[DFT-r2SCAN] monoclinic Nd₂BeTiO₆ (space group #12): density = 6.83 g/cm³
[DD-r2SCANH with spin-orbit coupling] tetragonal CsScCl₂F₂ (space group #123): computed band gap = 8.44 eV
[DFT-r2SCAN] monoclinic Ag₁₀CdSb (001) surface (space group #12): work function = 4.27 eV
[DFT-HSE06] tetragonal NaAg₂TaTe₄ (space group #121): computed least direct gap = 2.04 eV
[DFT-HSE06] tetragonal Li₂RaBaH₆ (space group #123): computed band gap = 3.22 eV
[our DFT code (r2SCAN)] solid solution of 15 mol% CdTe in ZnTe, P-doped at a level of 10^19.35 cm⁻³, after growth at 1000 °C with anion share 0.2 (remark: in holes, at the solubility limit): log10 of the doping limit per cm³ = 20.38
[DFT-HSE06] rhombohedral RbPaO₃ (space group #148): computed least direct gap = 5.53 eV
[r2SCAN+rVV10] rhombohedral MgSb₂F₁₂ (space group #148): density = 4.29 g/cm³, energy above competing phases = -64 meV/atom, cohesive energy = 3.99 eV/atom
[r2SCAN+rVV10] monoclinic Na₃Mg₂SbO₆ (131) surface (space group #12): surface energy = 1.10 J/m2
[our DFT code (PBEsol)] Si(001) surface with 2 B, 1 Si and 3 H atoms added (configuration 212733): energy from the start = -0.63 eV
[DFT-r2SCAN] orthorhombic InSnO₂(BO₃) (space group #36): volume = 11.6 Å³/atom
[DFT-r2SCAN] cubic ZnS: density = 4.14 g/cm³, energy above competing phases = -599 meV/atom, cohesive energy = 3.19 eV/atom; vs expt.: density = 4.09 g/cm³ (β, 300 K), cohesive energy = 609 kJ/mol (zinc blende)
[r2SCAN+rVV10] orthorhombic Tl₂Cu₂SiS₄ (space group #68): computed band gap = 1.05 eV
[DFT-r2SCAN] monoclinic Ca₂NdMg₄Ge₄ (101̄) surface (space group #12): work function = 2.32 eV
[embedded-cluster CASCI(3,5) on r2SCAN orbitals] Mo³⁺-doped Cs₂KInBr₆ at 0.4 GPa: ²E level = 1.233 eV, ⁴T2 absorption = 2.393 eV, Stokes shift of ⁴T2 = 0.501 eV, emission energy = 1.233 eV
[r2SCAN+rVV10] orthorhombic LaSI (space group #61): net magnetic moment = 0.00 μB/atom
[DFT-PBEsol] Ni31Ge5Si7 (space group P321): volume = 10.9 Å³/atom
[r2SCAN+rVV10] V2BC (space group Cmcm): net magnetic moment = 0.00 μB/atom
[our DFT code (r2SCAN)] GaAs with 25% AlAs, doped with 10^18.35 cm⁻³ Be and 10^17.4 cm⁻³ Te, grown at 400 °C with anion share 1 and 10^−1 bar of hydrogen, annealed at 400 °C (remark: in holes, at the solubility limit): log10 of the doping limit per cm³ = 18.55
[DFT-r2SCAN] trigonal Rb₂SiF₆ (space group #164): net magnetic moment = 0.00 μB/atom
[Quantum ESPRESSO (PBE, equivalent core)] F–Si–CH2–Si(O)–NH2 dimers at −1% strain: Si 2p shift of the left atom = 1.50 eV, Si 2p shift of the right atom = 1.50 eV
[DFT-PBE] tetragonal CsPt₂Si₂ (space group #139): volume = 25.6 Å³/atom
[DFT-r2SCAN] tetragonal CuGa₂AsS₂ (space group #119): net magnetic moment = 0.00 μB/atom
[RPBE] Rh(111) (ε = −2%, T = 220 °C): d-band centre = -1.91 eV, lowest exchange energy with the second layer = 0.00 eV, CO adsorption energy = -1.58 eV
[Tsu-Esaki tunnelling with the PBEsol/HSE06 barrier and PBEsol band mass] TiN on 2.1 nm HfO2 and 0.5 nm SiO2, cap plane with 1 Al and 2 Zr, oxygen plane with 3 vacant, contact plane with 4 vacant, second plane with 1 C: log10 of the gate leakage = -5.94 A/cm²
[r2SCAN+rVV10] cubic NbRuBi (space group #216): formation energy = -0.15 eV/atom
[DFT-r2SCAN] orthorhombic InOF (space group #70): net magnetic moment = 0.00 μB/atom
[r2SCAN+rVV10] monoclinic CsPaO₃ (space group #12): formation energy = -3.27 eV/atom
[VASP (PBEsol with hybrid band edges)] GaAs, doped with 10^18.16 cm⁻³ Be, grown at 400 °C with anion share 0.7: log10 of the holes per cm³ = 18.16, acceptor level = 0.0202 eV, log10 of the compensating charge per cm³ = 13.15, supersaturation = -0.297 eV
[DFT-PBEsol] rhombohedral Re₅₃Sn (space group #155): volume = 14.6 Å³/atom
[r2SCAN+rVV10] NaLiPtGa (space group F-43m): formation energy = -0.41 eV/atom
[DFT-r2SCAN] cubic LuAc₂Mg (110) surface (space group #225): surface energy = 0.77 J/m2